DFT results

ωB97M-V//ωB97X-D3(BJ) run on gaseous InMe, name: methylindium finished: ΔE_relax (cation, neutral geometry → cation geometry) = -0.16 eV